Calculated properties

Crystal; Space group; Method; Energy relative to the composition-weighted average of BeSe and BeS in their F4̄3m forms [meV/atom]
Be₂SeS; P4̄m2, tetragonal; MACE-MPA-0 (machine-learned potential); 26.87